Simulation summary

Within HSE06@PBE, a 2D sheet of MoSSe (+1.5% in-plane uniaxial strain perpendicular to the shortest lattice vector) (remark: doubtful) is found to have an ionization energy of 6.20 eV. Within SevenNet-0 (machine-learned potential), lithium arsenide (Fm-3m) is found to have a shear modulus (Hill average) of 19.97 GPa, a Young's modulus (Hill average) of 52.28 GPa, an elastic constant C11 of 54.60 GPa, an elastic constant C12 of 41.01 GPa, an elastic constant C44 of 39.55 GPa and a Poisson's ratio (Hill average) of 0.309. Within DFT (PBE), lanthanum titanium trioxide (P-3m1) is found to have a lattice constant a of 3.695 Å, a lattice constant c of 11.31 Å, a density of 5.830 g/cm³, a mean distance to the nearest neighbour of 2.181 Å, a shortest distance from Ti to its first shell of neighbours of 1.947 Å and a longest distance from Ti to its first shell of neighbours of 2.166 Å. Ba2FeNbO6 (P4/mmm) was studied in HSE03 (remark: not the ground state), where its magnetic moment equals 0.50 μB per atom. ZnCd3O4 (P-43m) was studied in DFT (PBE), where its volume equals 15.7 Å³ per atom. Within r2SCAN meta-GGA, stibiocolumbite (NbO4Sb) ((001)-plane biaxial strain: +1%, cell clamped out of plane) (remark: without LO-TO splitting) is found to have a highest zone-center phonon of 901 cm⁻¹. Within DFT (PBE), silver plumbite (C2/c) (-4.5% biaxial strain parallel to (001)) (remark: doubtful) is found to have a hole mass (harmonic mean over directions) of 1.044 m_e. Within r2SCAN meta-GGA, Li2Mn2Nb2O9 (C2/c) is found to have a magnetic moment of 0.53 μB per atom. HfIrSi4Ti2 (Pm) was studied in DFT (PBE), where its formation energy equals -0.62 eV per atom. SnTaTe6Ti (P3m1) (pressure: 4 GPa) was studied in PBE+D3(BJ), where its volume equals 24.9 Å³ per atom. Within PBE+U, Rb2VOF4 (Cmcm) is found to have a volume of 19.2 Å³ per atom. Within rev-vdW-DF2, AsHfNPb (P3m1) is found to have a density of 9.002 g/cm³, a mean distance to the nearest neighbour of 2.413 Å, a lattice constant a of 3.428 Å, a lattice constant c of 8.602 Å and a mean distance from the Hf site to its 3 nearest neighbours of 2.047 Å.